DFT results

| Compound | Case | Theory | Remark | Result |
|---|---|---|---|---|
| fluorinated α-Al2O3(0001), with 15.3 F per nm² | ligand transfer F* + Sn(acac)2 → acac* + SnF(acac), which hands acac to a top Al atom (originally bonded to 3 O and 3 F), 1.37 nm² cell | r2SCAN+rVV10 | not checked against measurements | adsorption energy of the unreacted molecule (negative = exothermic) -0.65 eV; reaction energy at infinite separation of both reactants and products 1.41 eV |
| substitutional H on the O site in the TiN(001)/m-HfO2(010)/TiN(001) MIM stack, O-rich by 7.5 per nm² | 2.0 Å from the terminating plane of the electrode at interface 1, local bonding 1 Hf + 1 Ti, density per area 9.4×10¹³ cm⁻² | LAK | one site in one model; the defect moves or rebonds away from this site | Bader electrons gained by the electrode from the defect 1.61; Bader charge of the H atom 0.65 e |
| gaseous LuBr | name: lutetium monobromide | r2SCAN-D4//ωB97X-D3(BJ) | not checked against measurements | ionisation energy (vertical) 6.82 eV; adiabatic IE 6.76 eV |
| gas-phase dissociation Ga(acac)2⁻ (rearranged) → Ga(acac)⁻ + acac | acac: acetylacetonato | ωB97M-V//ωB97X-D3(BJ) | not checked against measurements | D(0 K) 3.58 eV |